Calculations on monoclinic HfOSCl$_6$ in #14 with r2SCAN+rVV10 yield an average partial charge on hafnium by Bader partitioning of 2.51 e, an average partial charge on oxygen by Bader partitioning of -1.33 e, an average partial charge on sulfur by Bader partitioning of 1.72 e and an average partial charge on chlorine by Bader partitioning of -0.48 e.
With DFT (r2SCAN), we obtain for orthorhombic Y$_2$P in #62 an average partial charge on yttrium by Bader partitioning of 1.08 e and an average partial charge on phosphorus by Bader partitioning of -2.15 e.
Calculations on tetragonal CaYB$_{12}$ in #123 with DFT (r2SCAN) yield an average partial charge on calcium by Bader partitioning of 1.55 e, an average partial charge on yttrium by Bader partitioning of 1.96 e and an average partial charge on boron by Bader partitioning of -0.29 e.
With DFT (r2SCAN), we obtain for Ti5Ru4Ag in P4/mmm an average partial charge on titanium by Bader partitioning of 1.41 e, an average partial charge on ruthenium by Bader partitioning of -1.51 e and an average partial charge on silver by Bader partitioning of -1.02 e.
With DFT (r2SCAN), we obtain for tetragonal La$_5$Al$_3$ in #140 an average partial charge on lanthanum by Bader partitioning of 0.90 e and an average partial charge on aluminum by Bader partitioning of -1.50 e.
With r2SCAN+rVV10, we obtain for triclinic Ag$_5$BiCl$_{12}$ in #2 an average partial charge on silver by Bader partitioning of 0.80 e, an average partial charge on bismuth by Bader partitioning of 1.74 e and an average partial charge on chlorine by Bader partitioning of -0.48 e.
With r2SCAN+rVV10, we obtain for LiTl2ZnCl5 in Cmc21 an average partial charge on lithium by Bader partitioning of 0.91 e, an average partial charge on thallium by Bader partitioning of 0.74 e, an average partial charge on zinc by Bader partitioning of 1.17 e and an average partial charge on chlorine by Bader partitioning of -0.71 e.
With DFT (r2SCAN), we obtain for YRhP in P213 an average partial charge on yttrium by Bader partitioning of 1.75 e, an average partial charge on rhodium by Bader partitioning of -0.87 e and an average partial charge on phosphorus by Bader partitioning of -0.88 e.
Calculations on monoclinic Fe$_2$CrCl$_8$ in #8 with r2SCAN+U+rVV10 yield an average partial charge on iron by Bader partitioning of 1.46 e, an average partial charge on chromium by Bader partitioning of 1.64 e and an average partial charge on chlorine by Bader partitioning of -0.57 e.
Calculations on monoclinic NaTe$_6$ in #15 with r2SCAN+rVV10 yield an average partial charge on sodium by Bader partitioning of 0.87 e and an average partial charge on tellurium by Bader partitioning of -0.14 e.
With r2SCAN+U, we obtain for cubic CdMn$_7$O$_{12}$ in #204 an average partial charge on cadmium by Bader partitioning of 1.39 e, an average partial charge on manganese by Bader partitioning of 1.85 e and an average partial charge on oxygen by Bader partitioning of -1.20 e.
With r2SCAN+U, we obtain for monoclinic CeYbSi$_2$O$_7$ in #5 an average partial charge on cerium by Bader partitioning of 2.32 e, an average partial charge on ytterbium by Bader partitioning of 2.13 e, an average partial charge on silicon by Bader partitioning of 3.32 e and an average partial charge on oxygen by Bader partitioning of -1.58 e.
With DFT (r2SCAN), we obtain for Ba2IrIn6 in P-3m1 an average partial charge on barium by Bader partitioning of 1.14 e, an average partial charge on iridium by Bader partitioning of -1.34 e and an average partial charge on indium by Bader partitioning of -0.16 e.
With DFT (r2SCAN), we obtain for hexagonal MnNiSi in #189 an average partial charge on manganese by Bader partitioning of 0.70 e, an average partial charge on nickel by Bader partitioning of -0.56 e and an average partial charge on silicon by Bader partitioning of -0.14 e.
With DFT (r2SCAN), we obtain for triclinic V$_2$W$_3$ in #2 an average partial charge on vanadium by Bader partitioning of 0.73 e and an average partial charge on tungsten by Bader partitioning of -0.49 e.
With r2SCAN+rVV10, we obtain for rhombohedral Y$_8$Ge$_3$CTe$_4$ in #166 an average partial charge on yttrium by Bader partitioning of 1.75 e, an average partial charge on germanium by Bader partitioning of -2.06 e, an average partial charge on carbon by Bader partitioning of -2.32 e and an average partial charge on tellurium by Bader partitioning of -1.37 e.
Calculations on orthorhombic ScPdB$_4$ in #55 with DFT (r2SCAN) yield an average partial charge on scandium by Bader partitioning of 1.72 e, an average partial charge on palladium by Bader partitioning of -0.15 e and an average partial charge on boron by Bader partitioning of -0.39 e.
With DFT (r2SCAN), we obtain for monoclinic Li$_2$Pb$_3$PaS$_6$ in #12 an average partial charge on lithium by Bader partitioning of 0.92 e, an average partial charge on lead by Bader partitioning of 1.07 e, an average partial charge on protactinium by Bader partitioning of 2.21 e and an average partial charge on sulfur by Bader partitioning of -1.21 e.
With DFT (r2SCAN), we obtain for HfRhPdSn in F-43m an average partial charge on hafnium by Bader partitioning of 1.74 e, an average partial charge on rhodium by Bader partitioning of -1.16 e, an average partial charge on palladium by Bader partitioning of -0.84 e and an average partial charge on tin by Bader partitioning of 0.26 e.
With DFT (r2SCAN), we obtain for tetragonal Mn$_5$Si$_3$ in #140 an average partial charge on manganese by Bader partitioning of 0.40 e and an average partial charge on silicon by Bader partitioning of -0.66 e.
Calculations on NaTl2AlBr6 in P-3m1 with r2SCAN+rVV10 yield an average partial charge on sodium by Bader partitioning of 0.86 e, an average partial charge on thallium by Bader partitioning of 0.74 e, an average partial charge on aluminum by Bader partitioning of 2.35 e and an average partial charge on bromine by Bader partitioning of -0.78 e.
Calculations on FeRh3 in Cmmm with DFT (r2SCAN) yield an average partial charge on iron by Bader partitioning of 0.71 e and an average partial charge on rhodium by Bader partitioning of -0.24 e.
Calculations on Ag2CuHF6 in Pmn21 with r2SCAN+U yield an average partial charge on silver by Bader partitioning of 1.07 e, an average partial charge on copper by Bader partitioning of 1.40 e, an average partial charge on hydrogen by Bader partitioning of 0.75 e and an average partial charge on fluorine by Bader partitioning of -0.71 e.
Calculations on monoclinic Sr$_2$In$_2$O$_5$ in #12 with DFT (r2SCAN) yield an average partial charge on strontium by Bader partitioning of 1.57 e, an average partial charge on indium by Bader partitioning of 1.88 e and an average partial charge on oxygen by Bader partitioning of -1.38 e.